Computed values

PBE+D4 predicts that CuAl5S8 in F-43m has a volume per atom of 17.3 Å3/atom. RPBE gives zinc-blende ZrC in F-43m a heat of formation of -0.36 eV per atom. In experiments on ZrC (Fm-3m), the formation enthalpy is -44.1 kcal/mol (298 K).